bixbyite In₂O₃ (space group Ia3̄), technetium dopant on an indium site, charge +1, spin 3/2, on the In site with 6 O at a mean 2.18 Å, about S6 symmetry, nucleus: In with 6 O at 2.12 to 2.22 Å, 3.84 Å from the atom with the most spin, mean of 6 alike by r2SCAN on HSE06 geometries → ¹¹⁵In nuclear quadrupole coupling constant -117 MHz, Voronoi spin population of the atom 0.003 electrons